Calculated properties

According to r2SCAN, the recoil ejection of SiF from the surface of Si(100)-2×1 fully covered by F-Si-Si-F dimers (kick 50° from the outward normal at a random open azimuth to the whole SiF group, which has 3 Si-Si bonds to the surface and whose Si lies 1.51 Å below the highest atom, 1.18 nm² cell at 0 K) has an average Si-Si bond length to the surface before the kick of 2.37 angstrom, a r(Si–F) within the group, before the kick of 1.61 angstrom and a group Bader charge q_Bader before recoil of -0.03 e.